Calculated properties

* gaseous ScCl2(NHtBu)⁻, doublet, anion of: (tert-butylamido)dichloroscandium: ωB97X-D3(BJ) Sc-Cl distance (center to ligand) 2.416 Å, Sc-N distance 2.047 Å, Cl-Sc-Cl angle 126 degrees, smallest Cl-Sc-N angle 112 degrees, largest Cl-Sc-N angle 122 degrees